First-principles data

- TaMo3S8 (space group P-6m2), S-site As (site 1 of 4), sublattice concentration 1/24: PBE+D3(BJ) substitution energy 2.37 eV
- W4S5Se3 (space group P3m1), V substituting for W (site 4 of 4), 1 in 12: PBE+D3(BJ) substitution energy -0.17 eV
- TiPtSe2Te2 (space group P-3m1), Pt-site Bi, sublattice concentration 1/4: MACE-MPA-0 (machine-learned potential) (remark: doubtful: it includes the strain energy of another functional's geometry) substitution energy 1.43 eV
- α-GaN, N-site C, sublattice concentration 1/18: PBE (remark: doubtful: it includes the strain energy of another functional's geometry) substitution energy 3.38 eV
- Cs2PtI6 (space group Fm-3m), Pt-site Al, sublattice concentration 1/4: PBEsol substitution energy -1.38 eV
- β-BaZn2As2, As-site Te, sublattice concentration 1/10: PBEsol substitution energy 0.27 eV
- TiGeSi (space group F222), Sn substituting for Si, 1 in 12: MACE-MPA-0 (machine-learned potential) substitution energy 0.91 eV
- SiSeS (space group Pban), Se-site Br, sublattice concentration 1/16: MACE-MPA-0+D3(BJ) (machine-learned potential) substitution energy 0.15 eV
- BP (space group P63/mmc), P-site C, sublattice concentration 1/18: PBEsol (remark: doubtful: it includes the strain energy of another functional's geometry) substitution energy 1.50 eV
- cristobalite-type BPO4 (space group I-4), Ge substituting for B, 1 in 5: r2SCAN substitution energy 5.02 eV
- TiGeO4 (space group Cmmm), Ge-site Pd, sublattice concentration 1/4: SevenNet-0+D3(BJ) (machine-learned potential) substitution energy 4.88 eV
- CsRbO6Cl2 (space group R3m), Cl-site I (site 2 of 2), sublattice concentration 1/6: PBEsol (remark: doubtful: it includes the strain energy of another functional's geometry) substitution energy -0.16 eV